{"compound": "ligand-exchange pathway from BCl3 + AlI3 to BCl2I + AlClI2 in the gas phase", "method": "CCSD(T)//ωB97X-D3(BJ)", "remark": "not checked against measurements; its basis overbinds saddles with such heavy atoms, so the barrier is probably too low", "H(TS) − ΣH(isolated starting reactants) at 298 K for step 1 of 2 on the singlet path [kJ mol⁻¹]": -10.2}
{"compound": "amorphous InGaZnO4 with a low mass density of 4.75 g cm⁻³", "system": "O atom (bonded to 2 In and 1 Ga at 1.85 to 2.12 Å), defect-free, melt-quenched sample 3", "method": "HSE06 on r2SCAN geometries", "remark": "such values missed their lab check; a learned potential made the glass", "¹⁷O quadrupole coupling C_Q (eQV_zz/h) [MHz]": 5.05}
{"compound": "HfN", "space_group": "Fm-3m", "system": "interstitial F, under 1 bar each of HF and H2, if no compound forms", "method": "RPBE on rescaled r2SCAN geometries", "remark": "not checked against measurements", "log₁₀ solubility of F (F/host atomic ratio) at 100 °C": -50.8, "log₁₀ solubility of F (F/host atomic ratio) at 400 °C": -30.5, "log₁₀ solubility of F (F/host atomic ratio) at 800 °C": -21.0}
{"compound": "V_N in a TiN(001)/a-HfO2/TiN(001) stack with 5.2 extra O atoms per nm²", "system": "depth in electrode 4.3 Å (from interface 1), coordination 6 Ti, sheet density 8.6×10¹³ cm⁻²", "method": "HSE", "remark": "one site in one model; includes another atom's leaving its site; includes a wider rearrangement of the stack; not checked against measurements", "E_f(E_F,electrode) relative to molecular N2 [eV]": 2.14}
{"compound": "near-interfacial O_i defect in an a-Al2O3/a-InGaZnO4 stack", "system": "3.9 Å into the amorphous InGaZnO4 from interface 1, bonded to 1 Ga + 2 O at charge +2, bonded to 1 Ga + 2 In at charge -2", "method": "HSE", "remark": "one site in one model; its depth differs with its charge; this method missed its lab check; includes rebonding", "E − E_V of amorphous InGaZnO4 for the vertical +1 → 0 transition [eV]": 3.19, "relaxation energy after the vertical transition from charge +1 to 0 [eV]": 1.93, "ΔQ (+1/0) [amu^½ Å]": 21.5}
{"compound": "amorphous In-Ga-Zn oxide (In:Ga:Zn = 4:1:1)", "system": "O atom (of a hydroxyl; neighbours In at 2.13 Å (which has 5 O), In at 2.37 Å (5 O), In at 2.45 Å (6 O); H at 0.980 Å; 0.98 Å from the defect) at interstitial H (charge -1; as a hydroxyl; nearest metals In at 2.4 Å, Zn at 2.5 Å, In at 2.5 Å, In at 2.8 Å and In at 2.9 Å)", "method": "r²SCAN", "remark": "such values missed their lab check; a learned potential made the glass; metals trap two of the electrons, and in HSE06 such forms are almost never as stable as charge +1; includes a lasting rearrangement of the glass", "¹⁷O quadrupole coupling C_Q (eQV_zz/h) [MHz]": -5.32, "asymmetry η_Q of the quadrupole coupling tensor": 0.65}
{"compound": "aqueous half-reaction [MoO2Cl2(OH)(H2O)]⁻ + H⁺ + e⁻ ⇌ [MoOCl2(OH)2(H2O)]⁻", "method": "ωB97M-V/SMD//B3LYP-D4 with no outer waters", "remark": "this method missed its lab check; the method's mean absolute error on like measurements is 0.49 V", "E° vs SHE [V]": 0.49}
{"compound": "the gas-phase reaction PH2(SH) → PH + H2S", "method": "CCSD(T)//PBE0-D3(BJ)", "remark": "not checked against measurements", "reaction enthalpy at 298 K [kJ mol⁻¹]": 210.4}